formula & space group & system & functional & remark & ΔE$_{sub}$ [eV] \\
\hline
Cu4 Sc3 Y1 & No. 123 & Ta dopant on a Sc site (site 3 of 3), 1 of 12 replaced & hybrid DFT (HSE06) & - & 1.38 \\
Cu4 Zn3 & No. 148 & Cd dopant on a Zn site, 1 of 12 replaced & BEEF-vdW & doubtful: it includes the strain energy of another functional's geometry & 0.46 \\
ordered Mg$_2$PdGa$_{0.5}$Al$_{0.5}$ & No. 187 & In dopant on a Pd site (next to 3 Al and 8 Mg), 1 of 8 replaced & vdW-DF3-opt2 & doubtful: it includes the strain energy of another functional's geometry & 2.20 \\
Ge3 La1 Ti1 & No. 194 & Y dopant on a La site, 1 of 6 replaced & DFT (r2SCAN) & - & 0.66 \\
La3Pd4Ge4 & C2/m & Ga substituting for Ge (5-fold site), 1 in 12 & rev-vdW-DF2 & doubtful: it includes the strain energy of another functional's geometry & -0.01 \\
Hf3Sn2S3Se7 & P3m1 & Sb substituting for S (site 2 of 3), 1 in 9 & optB88-vdW & doubtful: it includes the strain energy of another functional's geometry & 3.32 \\
Sb2AsSe2 & C2/m & P substituting for Sb (3-fold site), 1 in 12 & MACE-MPA-0 (machine-learned potential) & doubtful: it includes the strain energy of another functional's geometry & 0.41 \\
M'-YTaO4 & P2/c & Ir substituting for Y, 1 in 4 & DFT-LDA & doubtful: it includes the strain energy of another functional's geometry & 9.83 \\
zircon-type ZrSiO$_4$ & - & Se dopant on an O site, 1 of 32 replaced & hybrid DFT (HSE06) & - & 6.89 \\
La2Ru2CGe2 & C2/m & P substituting for C, 1 in 4 & DFT (PBEsol) & - & -1.27 \\
V6PtIn & Pm-3 & Pd substituting for Pt, 1 in 4 & r2SCAN+D3(BJ)+SOC & doubtful: it includes the strain energy of another functional's geometry & 1.54 \\
Ca5 Ga1 Ge2 & No. 140 & In dopant on a Ga site, 1 of 4 replaced & rMS-RPBEl & doubtful: it includes the strain energy of another functional's geometry & -0.32 \\
Cu2CdSiSe4 & Pmn21 & As substituting for Cu, 1 in 8 & DFT-LDA & doubtful: it includes the strain energy of another functional's geometry & 2.25 \\
Te4 Zr5 & No. 87 & Ca dopant on a Zr site (12-fold site), 1 of 15 replaced & DFT (r2SCAN) & - & 1.17 \\
cinnabar (HgS) & - & C dopant on a S site, 1 of 12 replaced & rVV10 & - & 5.48 \\
Sn3PtS3Se5 & P3m1 & Zr substituting for Pt, 1 in 4 & r2SCAN+rVV10 & - & -2.96 \\
Al3 Si1 Sr1 & No. 107 & Sb dopant on a Si site, 1 of 5 replaced & DFT (r2SCAN) & - & 0.14 \\
Ag2 Nb1 Pd9 & No. 123 & Cd dopant on an Ag site, 1 of 4 replaced & DFT (r2SCAN) & - & -0.99 \\
B1 Hf4 In2 N1 & No. 164 & Pb dopant on an In site, 1 of 8 replaced & hybrid DFT (HSE06) & - & 0.17 \\
Ba3 Fe2 O9 Sn1 & No. 123 & Cr dopant on a Fe site, 1 of 4 replaced & DFT (PBEsol) & doubtful & -2.11 \\
ordered Ga$_{0.375}$Al$_{0.625}$P$_{0.25}$As$_{0.75}$ & No. 160 & Mg dopant on an Al site (site 4 of 5), 1 of 15 replaced & DFT (r2SCAN) & - & 0.99 \\
ZrRuI6 & P31m & Ti substituting for Zr, 1 in 6 & r2SCAN+D3(BJ) & - & 1.05 \\
Pb2Sn4S3Se3 & P2/m & Ga substituting for Sn (site 1 of 2), 1 in 8 & DFT (r2SCAN) & doubtful: the cells may differ in a second way, such as a distortion that only some of them made, so their differences needn't come from the stated change & 0.33 \\
Ge3 Ir1 La2 & No. 191 & Pd dopant on an Ir site, 1 of 4 replaced & DFT (r2SCAN) & - & -0.37 \\
Ru1 Ta3 & No. 223 & Pd dopant on a Ru site, 1 of 8 replaced & AM05 & doubtful: it includes the strain energy of another functional's geometry & 0.18 \\
PbCdI4 & C2/m & Bi substituting for Cd, 1 in 6 & vdW-DF-cx & doubtful & 1.52 \\
Hf1 Mo3 Nb2 & No. 123 & Zr dopant on a Nb site, 1 of 8 replaced & PET-OMat-S (machine-learned potential) & - & 0.40 \\
D019 Mn$_3$Ga & - & Zr dopant on a Mn site, 1 of 18 replaced & hybrid DFT (HSE06) & not the ground state; doubtful & -0.61 \\
Bi1 K2 Sc1 Te4 & No. 10 & Sn dopant on a Bi site, 1 of 4 replaced & PET-OMat-S (machine-learned potential) & - & 0.17 \\
ordered Ba$_{0.25}$Ca$_{0.75}$Al$_2$ & No. 8 & In dopant on an Al site (site 2 of 4), 1 of 24 replaced & r2SCAN+SOC & doubtful: it includes the strain energy of another functional's geometry & -0.09 \\
Ba2MgO3 & C2/c & S substituting for O (site 1 of 4), 1 in 12 & r2SCAN+D3(BJ)-ATM & - & 2.30 \\
Ag1 Au1 Sn4 & No. 12 & As dopant on a Sn site, 1 of 16 replaced & hybrid DFT (HSE06) & - & 0.30 \\